Simulation summary

Formula & Space group & Functional & Cell volume per atom [Å³/atom] \\
\hline
CuMoTi2 & Fm-3m & LAK & 15.6 \\
VRuAu2 & P4/mmm & SevenNet-l3i5 (machine-learned potential) & 15.8 \\